Computed values

1. perovskite BiInO3(010) slab [Pna2_1, #33], 11.3 Å thick film: HSE06 electron affinity (EA) 2.59 eV